1. LiZnPS4 (space group I-4), neutral Li_i center, calculated in a cell of 35 atoms: PW91 (remark: doubtful: the moment doesn't fit the electron count, so bands are partly filled on this k-mesh) total magnetic moment per cell 0.533 μ_B, highest spin moment of any atom 0.021 μ_B
2. wurtzite AlN (space group P63mc), C substituting for N, 1 in 18: PBE+D4 (remark: doubtful) total magnetic moment per cell 1 μ_B
3. CdInGaO4 (space group Imma), neutral V_Cd center, calculated in a cell of 28 atoms: DFT (PBE) total magnetic moment per cell 2 μ_B, highest spin moment of any atom 0.425 μ_B
4. vacancy-ordered double perovskite Rb2SnCl6, Ga_Sn center, sublattice concentration 1/4: DFT (r2SCAN) total magnetic moment per cell 1 μ_B, highest spin moment of any atom 0.106 μ_B